According to r2SCAN+rVV10, Sr2Bi2Te5 (P-3m1, #164) has a softest optical mode frequency at q = 0 (negative if unstable) of -37.09 cm⁻¹. At the GGA-PBE level, hcp titanium shows a softest optical mode frequency at q = 0 (negative if unstable) of 127.1 cm⁻¹. According to PET-OMat-S (machine-learned potential), PdFeCo3Ni3 (P4mm, #99) has a softest optical mode frequency at q = 0 (negative if unstable) of 123.2 cm⁻¹. At the GGA-PBEsol level, BaHfZn2 (P4/mmm, #123) (uniaxial strain ∥ [110]: +2%) shows a softest optical mode frequency at q = 0 (negative if unstable) of 63.58 cm⁻¹.